First-principles data

ordered ScAs₀.₅Sb₀.₅ [P4/mmm]
functional: r²SCAN
a: 4.028 angstrom
length of lattice vector c: 5.704 angstrom
density: 5.141 g/cm3
average nearest-neighbor distance: 2.849 angstrom